First-principles data

At the r²SCAN level, the (100) face of PbBi4Ta2O11Te in No. 46 shows an ionisation energy of 5.54 eV.
According to r2SCAN+rVV10, LiGaTe2 in No. 156 has a total magnetic moment per atom of 0.00 μB/atom.